[WC] RbNaSc₂S₄ (P6̄m2): formation energy = -1.80 eV per atom
[hybrid DFT (HSE06)] CdZnGe₂As₄ (I4̄): formation energy = -0.19 eV per atom
[PBEsol+D3(BJ)] PbCd₅Te₆ (R3): formation energy = -0.16 eV per atom
[DFT-PBEsol] Hf₃TiC₂N₂ (P4/mmm): formation energy = -1.46 eV per atom
[PET-MAD-S 1.6 (machine-learned potential)] Sn2GeSe2S (Cm) (remark: doubtful: it relaxed to a cell whose proportions differ from the given one's by over 8%): formation energy = -0.33 eV per atom
[PET-OMat-S (machine-learned potential)] NiAu2In4 (R-3m): formation energy = -0.18 eV per atom
[DFT-PBEsol] Zn₄SnSe₅ (I4/mmm): formation energy = -0.38 eV per atom
[MACE-MPA-0 (machine-learned potential)] Sc₂Hf₂O₇ (C2/m): formation energy = -3.60 eV per atom
[r²SCAN+SOC] HfWNb2C4 (Pmmm): formation energy = -0.59 eV per atom
[hybrid DFT (HSE06)] RbK2TeH (P4/mmm): formation energy = -0.76 eV per atom
[DFT (LDA)] Sn2Bi2Te5 (P-3m1): formation energy = -0.22 eV per atom
[DFT (r2SCAN)] PdPtSi (F4̄3m): formation energy = -0.71 eV per atom
[DFT (r2SCAN)] Ag2Al2Se2TeS (P1): formation energy = -0.70 eV per atom
[DFT (r2SCAN)] RuPd5 (P-62m) (remark: doubtful: two programs disagree under PBEsol): formation energy = 0.16 eV per atom
[DFT (r2SCAN)] Ta₂Cu₃IrAl₂ (P4mm): formation energy = -0.31 eV per atom
[DFT-PBEsol] In₅Al₂Sb₇ (R3m): formation energy = -0.07 eV per atom
[DFT (r2SCAN)] ZrPdAuSn (F4̄3m): formation energy = -0.55 eV per atom
[AM05] YZrFeAl₃ (R3m): formation energy = -0.40 eV per atom
[hybrid DFT (HSE06)] CsAlC₂O₆ (R3̄): formation energy = -2.00 eV per atom
[SevenNet-0 (machine-learned potential)] Ta2NbPt (Fm-3m): formation energy = -0.30 eV per atom
[DFT (r2SCAN)] Zr₄TiNb₃Ge₄ (I4̄2m): formation energy = -0.78 eV per atom
[DFT-PBEsol] MgSbS (Pmn2₁): formation energy = -0.60 eV per atom
[TPSS] Mg₂AgAlSe₄ (I4̄2m): formation energy = -0.97 eV per atom
[SCAN] ordered AlP₀.₆Sb₀.₄ (I4̄m2): formation energy = -0.46 eV per atom